DFT results

NaLaSe2 (R-3m, No. 166), calculated at 300 K | r2SCAN+rVV10 | median mean free path (MFP) of heat-conducting phonons 19 nm | median group speed of heat-conducting phonon modes 1.8 km/s | median lifetime of heat-carrying phonons 9.9 ps
PrHg (Pm-3m, No. 221) | r²SCAN | scattering efficiency of the strongest Raman line 0 ×10⁻⁹ per cm per sr | spectrally integrated Raman efficiency (all bands) 0 ×10⁻⁹ per cm per sr
Na2CaP4O12 (P4/nbm, No. 125), p-type conduction | HSE06 + spin-orbit coupling | Seebeck coefficient (1e+18 cm⁻³ doping, 900 K) 736 uV/K | Seebeck coefficient (1e+19 cm⁻³ doping, 900 K) 538 uV/K | Seebeck coefficient (1e+20 cm⁻³ doping, 900 K) 341 uV/K | Seebeck coefficient (1e+21 cm⁻³ doping, 900 K) 161 uV/K
ScNbIr2Bi2 (Pmn2_1, No. 31) | r²SCAN | vibrational Helmholtz free energy at 50 K 27 meV per atom | vibrational Helmholtz free energy at 100 K 22 meV per atom | vibrational Helmholtz free energy at 200 K 1 meV per atom | vibrational Helmholtz free energy at 298 K -31 meV per atom | vibrational Helmholtz free energy at 600 K -174 meV per atom | vibrational Helmholtz free energy at 1000 K -424 meV per atom
C8H24FeGe4N2S10 (I-4, No. 82) | HSE06 | ε∞ 3.81 | optical index n 1.95 | optical anisotropy Δn 0.029 | sub-gap reflectivity R 0.104 | high-frequency polarizability α∞ 71.8 Å³ per formula unit
gurimite (Ba3V2O8), p-type conduction | r2SCAN + spin-orbit coupling | (S²σ/τ)_max at T = 300 K 13 ×10¹⁰ W/(m K² s) | (S²σ/τ)_max at T = 600 K 19 ×10¹⁰ W/(m K² s) | (S²σ/τ)_max at T = 900 K 19 ×10¹⁰ W/(m K² s)
AgBiOF2 (Cmcm), at 300 K | r²SCAN | lattice thermal conductivity κL 1.9 W m⁻¹ K⁻¹ | isotopically pure lattice thermal conductivity 1.9 W m⁻¹ K⁻¹ | κph with boundary scattering for 100 nm grains 1.7 W m⁻¹ K⁻¹ | phonon thermal diffusivity 0.80 mm²/s | CV 2.43 MJ/(m³ K) | heat-capacity-weighted anharmonic linewidth (% of frequency) 6.2
CrS2 (R3m), at 300 K | r2SCAN+rVV10 | lattice thermal conductivity κL 49 W m⁻¹ K⁻¹ | isotopically pure lattice thermal conductivity 51 W m⁻¹ K⁻¹ | κph with boundary scattering for 100 nm grains 24 W m⁻¹ K⁻¹ | phonon thermal diffusivity 24 mm²/s | CV 2.07 MJ/(m³ K) | heat-capacity-weighted anharmonic linewidth (% of frequency) 0.31
C3H9AlO9 (R-3, No. 148) | r2SCAN+rVV10 | averaged Al self-IFC 359 N/m | averaged H self-IFC 225 N/m | averaged C self-IFC 942 N/m | averaged O self-IFC 490 N/m
CaTa2O6 (C2/m, No. 12) | r²SCAN | vibrational Helmholtz free energy at 50 K 69 meV per atom | vibrational Helmholtz free energy at 100 K 67 meV per atom | vibrational Helmholtz free energy at 200 K 57 meV per atom | vibrational Helmholtz free energy at 298 K 40 meV per atom | vibrational Helmholtz free energy at 600 K -48 meV per atom | vibrational Helmholtz free energy at 1000 K -219 meV per atom
Pb3SnTe4 (Pm-3m, No. 221), conduction-band electrons | HSE06 + spin-orbit coupling | Seebeck coefficient (1e+18 cm⁻³ doping, 600 K) -40 uV/K | Seebeck coefficient (1e+19 cm⁻³ doping, 600 K) -80 uV/K | Seebeck coefficient (1e+20 cm⁻³ doping, 600 K) -89 uV/K
YAlO3 (R-3c, No. 167), conduction-band electrons | r2SCAN + spin-orbit coupling | Seebeck coefficient (1e+18 cm⁻³ doping, 600 K) -702 uV/K | Seebeck coefficient (1e+19 cm⁻³ doping, 600 K) -504 uV/K | Seebeck coefficient (1e+20 cm⁻³ doping, 600 K) -307 uV/K | Seebeck coefficient (1e+21 cm⁻³ doping, 600 K) -128 uV/K